First-principles data

An In atom (neighbours O at 2.13, 2.13, 2.21, 2.21 and 2.26 Å; nearest metal Zn at 3.11 Å; 4.39 Å from the defect) at an O vacancy holding two H (charge +1; as H2; the missing O was bonded to 2 In and 1 Ga; nearest metals In at 2.1 Å, Ga at 2.3 Å, In at 3.0 Å, Ga at 3.7 Å and Ga at 3.8 Å) in amorphous InGaZnO4 was studied in DFT-r2SCAN (remark: not checked against measurements; a learned potential made the glass; it may ionize in a larger cell; this method's Ga and In couplings were 30 to 70% too small in two measured radicals; the isotropic part lacks core polarization; this form is never the stable one in HSE06), where its isotropic ¹¹⁵In hyperfine coupling equals 135 MHz, its principal ¹¹⁵In hyperfine value (smallest in size) equals 135 MHz, its principal ¹¹⁵In hyperfine value (middle in size) equals 135 MHz and its principal ¹¹⁵In hyperfine value (largest in size) equals 136 MHz.